At the HISS level, Hf3Fe (Pm-3n, No. 223) (remark: not the ground state) shows a volume of 20.4 Å³ per atom.
According to rev-vdW-DF2, InOBr (Pmmn, No. 59) has a volume of 21.7 Å³ per atom.
According to PET-OMat-S (machine-learned potential), Ba4Mg4AlGa3 (I4mm, No. 107) (+0.75% uniaxial strain along [110]) has a volume of 31.5 Å³ per atom.
According to r²SCAN, Rh3Ir5 (I-4m2, No. 119) has a volume of 14.1 Å³ per atom.